DFT results

MoFeLiO₄Cl in P2₁/m, substitutional silver on the iron site (Ag_Fe), substitution level 1/4 by HSE06 -> computed gap between the highest occupied and lowest unoccupied levels 1.632 eV, net spin magnetisation per cell 13 μB, highest spin moment of any atom 4.103 μB
Nb₃CaO₆ in Immm, substitutional selenium on the oxygen site (Se_O) (site 3 of 3), substitution level 1/24 by MACE-MPA-0 (machine-learned potential) -> substitution energy E_sub 4.7 eV
InGa3Se4, sheet by HSE06 (remark: doubtful) -> conduction band minimum below the vacuum level 3.8 eV
Ti2STe3 in Pm, Sb substituting for Te (site 2 of 3), 1 in 12 by r2SCAN+SOC (remark: doubtful: it includes the strain energy of another functional's geometry) -> substitution energy E_sub 1.2 eV
MnCaCl₄, substitutional chromium on the manganese site (Cr_Mn) in a sheet, substitution level 1/6 by r2SCAN+rVV10 -> net spin magnetisation per cell 29 μB, highest spin moment of any atom 4.590 μB
Sc₃Sb₂S in P-3m1 by r2SCAN+rVV10 -> near-Fermi-level density of states (DOS, window half-width ≈ 0.4 eV) 0.343 states/eV per atom
VCrMnSi in F-43m by PET-OMat-S (machine-learned potential) -> E_form -0.4 eV/atom
Ta2W2S3Se5 in Cm by rev-vdW-DF2 -> E_form -0.8 eV/atom
Ca₂Ge₃O₈ in C2/m by r2SCAN+D3(BJ)-ATM -> E_form -2.4 eV/atom
WTaSe₃Te in Imm2 by HSE03 -> near-Fermi-level density of states (DOS, window half-width ≈ 0.4 eV) 0.381 states/eV per atom
4H-NbSe2 in P-6m2, Zn substituting for Nb (site 1 of 3), 25% Zn by r2SCAN+D3(BJ) -> average distance from the dopant site to its 6 nearest neighbors 2.484 Å, volumetric strain based on volume per atom 0.447 %
ZnCuNiRh in F-43m by PBEsol -> single-crystal elastic constant C44 119.2 GPa, Poisson's ratio (Voigt–Reuss–Hill average) 0.392